Q: What does r2SCAN + T-matrix and Boltzmann transport give for substitutional As on the O site in α-Al2O3 [R-3c, no. 167] (1 × 10²⁰ cm⁻³ neutral defects, each with 1 unpaired spin) (remark: this method missed its lab check; leaves out scattering by the defect's spin or reorientation)?
A: The phonon thermal conductivity normal to the c-axis at 300 K is 25.8 W m-1 K-1 and the lattice thermal conductivity along the c axis at 300 K is 26.0 W m-1 K-1.

Q: What does ωB97M-V/SMD//B3LYP-D4 give for F⁻-promoted Si–O bond hydrolysis of the SiO2 cluster model Si(OSiH3)3-OH in water (associative attack at 1 molar etchant, with 3 more water molecules included explicitly) (remark: this method missed its lab check)?
A: The product-complex free energy at 25 °C, referenced to the free reactants is 21.5 kJ/mol.

Q: What does binary-encounter-Bethe (BEB) theory on G0W0 levels//ωB97X-D3(BJ) give for gaseous GeEt (name: ethylgermanium) (remark: this method missed its lab check)?
A: The maximum total EI cross section is 10.7 Å².

Q: What does HSE06 at r2SCAN's lattice give for a defect pair of substitutional N on the O site and substitutional Sc on the Hf site in ferroelectric orthorhombic HfO2 (charge state +1, 3-fold coordinated O site, C1 symmetry)?
A: The bond length r(N–O) in the defect centre is 1.384 Å.

Q: What does DFT (PBEsol) give for random substitution of iridium by niobium in Ir [Fm-3m, no. 225] (concentration of 5.8 per 100 host sites)?
A: The ρ is 21.7 g/cm3 and the ΔV/V0 vs. the defect-free crystal with equal site count (uncertainty ≥ 0.5 percentage points) is 1.2 %.

Q: What does r2SCAN-D4//ωB97X-D3(BJ) give for the gas-phase protolysis SiCl3F + HCl → SiCl4 + HF?
A: The ΔH_rxn at 298 K is 56.1 kJ/mol.

Q: What does harmonic transition-state theory on RPBE//rev-vdW-DF2 give for the reaction Rh(hfac)(CO)2* → Rh(CO)2* + hfac* on Rh(111) precovered with 5.7 CO per nm² (1.57 nm² cell, hfac: hexafluoroacetylacetonate) (remark: the barrier may be too high, as the path starts above the reactants' lowest state; may be too fast, as any rise to the separated fragments isn't counted)?
A: The log₁₀ of the reaction probability per gas-surface collision at 300 °C, without blocking by the layer is -30.3.

Q: What does RPBE on r2SCAN geometries give for Cr migration by the vacancy mechanism in Ni2Al3 [P-3m1] (on Al's site, paired with a vacancy of Al) (remark: the same calculation in r2SCAN missed its lab check; an upper bound)?
A: The diffusion activation energy at constant vacancy concentration is 0.58 eV.

Task: estimate the r2SCAN+rVV10 result for the reaction Si-H + H2 → Si-H + H2 of one molecule with one Si-H bond in amorphous SiCN:H with a hydrogen content of 21 at.% (simulation cell Si46N32C26H28) (at one 1.46 Å bond picked for a low product, with the attacked Si bonded to 1 H, 2 N and 1 C, and the leaving H to 1 Si, at the transition state) (remark: the glass is a bond-switching model; other bonds change too).
Answer: q_Bader(attacked Si) 2.96 e, leaving H Bader charge -0.50 e, q_Bader(attacking H of the molecule) -0.31 e and net atomic charge of the transferred H from Bader analysis 0.06 e

Q: What does HSE06-D3(BJ)//r2SCAN+rVV10 give for the etch step (*N)2(*NH)SiF + HF(g) + NH3(g) → (*N)2SiF2···*NH2 + NH3(g) (HF adding across the Si-N back bond (to *NH), with NH3 as the proton's relay) on amorphous Si3N4 with 4.3 F and 4.3 NH per nm² (at the Si that starts bonded to F at 1.59, N at 1.69, N at 1.80 and N at 1.84 Å, 1.16 nm² cell) (remark: r2SCAN+rVV10 missed its lab check on barriers; its edge-sharing tetrahedra may be unusually reactive; one patch of a glass that a learned potential made; one site of one small amorphous model; other bonds change too; the surface is metastable, as it has a lower form)?
A: The Ea (from the adsorbed state) is 0.61 eV, the E(TS) − E(separated reactants) is -0.77 eV, the activation energy of the reverse reaction starting from the adsorbed products is 2.63 eV and the overall energy barrier (largest increase from any state to a subsequent one, including desorption) is 0.71 eV.

Task: estimate the r2SCAN ΔSCF on r2SCAN+rVV10 geometries result for an O atom (in C13H17O4Zr; bonded to C and Zr; accepting 2 H bonds from O) of the adsorbed product of the step O-Zr(MeCp)2(OMe)* + O3 → O-Zr(MeCp)(OMe)(MeCpO3)* (earlier: Zr(MeCp)2Me(OMe) binds at O-H and loses Me as CH4) on α-cristobalite SiO2(101) with 4.9 single silanols per nm² (coverage 0.61 per nm²) (remark: not checked against measurements; the product may have lower forms).
Answer: core-level O 1s binding-energy shift (relative to O bonded to C and Zr in gaseous Zr(MeCp)2Me(OMe)) 1.39 eV, initial-state part of the O 1s shift (relative to O bonded to C and Zr in gaseous Zr(MeCp)2Me(OMe)) 2.03 eV and final-state (screening) part of the O 1s shift (relative to O bonded to C and Zr in gaseous Zr(MeCp)2Me(OMe)) -0.64 eV

Task: estimate the optB86b-vdW on r2SCAN geometries result for In diffusion by exchange with a vacancy in Pd2Si [P-62m, no. 189] (substitutional on the Pd site, paired with a Pd vacancy, chemical potentials limited by the elemental phases or spontaneous vacancy formation, competing compounds neglected) (remark: the same calculation in r2SCAN missed its lab check; diffusion in real samples may be far faster).
Answer: Ea for diffusion, equilibrium cv, Pd-rich 2.68 eV and Ea for diffusion, equilibrium cv, Si-rich 1.67 eV

Task: estimate the HSE06-D3(BJ)//r2SCAN+rVV10 result for the reaction Pb* + 2 F* + 2 SiH4(g) → Pb vacancy + PbH2(g) + 2 SiH3F(g) at a top Pb atom (originally bonded to 7 F) on β-PbF2 (111) facet (cell area 1.35 nm²) (remark: r2SCAN+rVV10 missed its lab check on which materials etch; may include a rearrangement of the surface; the vacancy's form may be peculiar to r2SCAN+rVV10).
Answer: overall reaction energy, normalized per atom removed 2.98 eV

Task: estimate the r2SCAN with half a core hole result for an O atom (neighbours Ga at 1.81 Å (which has 4 O), Ga at 1.95 Å (5 O), Zn at 2.08 Å (5 O)) in amorphous 2:2:1 indium-gallium-zinc oxide (non-defective cell, melt-quench realization 6, spectrum broadened by 1 eV, photon energies calibrated using the experimental ZnO peak) (remark: not checked against measurements; a learned potential made the glass).
Answer: maximum cross-section σ_max of the 1st of 2 O K-edge absorption peaks 1.30 Mb and oxygen K-edge photoabsorption cross section at peak 2 of 2 0.72 Mb

Task: estimate the r2SCAN meta-GGA result for a defect pair of a substitutional Al dopant and a substitutional Te dopant in diamond cubic Si (lowest-energy structure taken separately for each charge).
Answer: V_rel (q = 0) 16.3 Å3, dE_f/dε for biaxial strain in the (001) plane, tension positive, q = 0 -125 meV/%, strain sensitivity of the defect formation energy under [110] uniaxial tensile stress, signed minimum over orientations (q = 0) -78 meV/% and dE_f/dε for uniaxial stress ∥ [110] (ε > 0 in tension, q = 0, max. over orientations) -39 meV/%

Q: What does HSE06 on r2SCAN geometries give for a Ga atom (bonded to 4 O; 3.85 Å from the defect) at an O vacancy (charge 0; the missing O was bonded to 4 Ga; nearest metals Ga at 2.0 Å, Ga at 2.1 Å, Ga at 2.3 Å, Ga at 2.3 Å and Ga at 3.1 Å) in Ga2O3 in the amorphous phase (remark: such values missed their lab check; a learned potential made the glass)?
A: The ⁷¹Ga quadrupolar coupling constant C_Q is 19.4 MHz.

Task: estimate the rev-vdW-DF2 with spin-orbit coupling result for a 6-layer stack of MoS2 in AbA BcB CaC AbA CaC BcB stacking (sites lettered from the bottom, anions in capitals) (remark: not checked against measurements).
Answer: average electrostatic potential at the atoms of layer 2 relative to those of layer 1 (layers numbered from the bottom) -53.1 mV, average electrostatic potential at the atoms of layer 3 relative to those of layer 2 (layers numbered from the bottom) -63.2 mV, average electrostatic potential at the atoms of layer 4 relative to those of layer 3 (layers numbered from the bottom) -61.6 mV, average electrostatic potential at the atoms of layer 5 relative to those of layer 4 (layers numbered from the bottom) 61.5 mV and average electrostatic potential at the atoms of layer 6 relative to those of layer 5 (layers numbered from the bottom) 53.0 mV

Task: estimate the r2SCAN+rVV10 result for the 6-cation-layer rutile (P42/mnm) TiO2(110) slab in vacuum (2×1 cell, bare, 1 Zr_Ti per 38 Å² cell, dopants in the second cation layer) (remark: this method missed its lab check).
Answer: segregation energy from the film's middle (negative if favorable) -0.048 eV per Zr

Q: What does rev-vdW-DF2 give for NH3 adsorbed on Ru(10-15) precovered with 0.6 cymene per nm² (1.69 nm² cell, cymene: p-cymene) (remark: the search may have missed a lower arrangement of the layer)?
A: The net atoms-in-molecules (AIM) charge of the adsorbate is 0.12 e, the Δφ on adsorption is -0.30 eV and the wavenumber of the stiffest harmonic adsorbate mode is 3430 cm-1.

Task: estimate the r2SCAN meta-GGA result for Nb at the coincidence interface between Ru(0001) and β-Si3N4(0001) (Γ = 1/1.58 atoms/nm², 25:3 interface supercell, twisted by 30°, Si3N4 lattice strained 2.6% and 2.6%) (remark: this method missed its lab check; an idealized interface, with no sites tried inside the Si3N4; the fracture surfaces are metastable).
Answer: change in ideal work of separation per segregant atom, Rice-Wang thermodynamic model, segregant on the Ru fracture surface (negative if embrittling) 0.63 eV and areal change in interface separation energy caused by the solute, solute left on the Ru surface 0.06 J m-2

Task: estimate the rev-vdW-DF2 result for an ordered monolayer of the amine C8H19N (R-NH2 → RNH2*, R = octyl) on bare RuO2(110) (3.4 molecules per nm², 2 per cell) (remark: this kind of calculation missed its lab check; r2SCAN+rVV10's magnetism here may be an artefact; such tilts were far too large; without spin, though the layer may be magnetic).
Answer: average tail tilt angle from the surface normal 55.5 deg

Q: What does LAK on r2SCAN geometries give for an O atom (bonded to 1 In, 1 Ga and 2 Zn at 1.99 to 2.11 Å) in amorphous 1:3:6 indium-gallium-zinc oxide (pristine structure from quench run 6) (remark: such values missed their lab check; a learned potential made the glass)?
A: The oxygen-17 quadrupolar coupling C_Q is 2.48 MHz.

Task: estimate the r2SCAN ΔSCF result for an O atom (neighbours Ga at 1.86 Å (which has 4 O), Zn at 2.15 Å (5 O), In at 2.19 Å (5 O), In at 2.23 Å (6 O); 3.33 Å from the defect) at an O vacancy (charge 0; the missing O was bonded to 2 In and 2 Ga; nearest metals Ga at 1.7 Å, In at 1.9 Å, Ga at 2.6 Å, In at 2.7 Å and Ga at 3.6 Å) in amorphous 2:3:1 indium-gallium-zinc oxide (remark: not checked against measurements; a learned potential made the glass).
Answer: ΔEB(O 1s) with respect to the pristine-film O average -0.59 eV

Q: What does HSE06 hybrid DFT give for an O atom (bonded to 2 Hf at 1.90 to 1.99 Å with an angle of 116°; 3.6 Å from the defect's centre; 0.2 Å into the monoclinic HfO2 from the interface) at Y on Hf's site (charge -1; 0.9 Å into the monoclinic HfO2 from the interface) in a stack of monoclinic-phase (001) HfO2 on top of a-SiO2 (remark: one small model of the interface)?
A: The O IAO charge (ground state) is -0.70 e.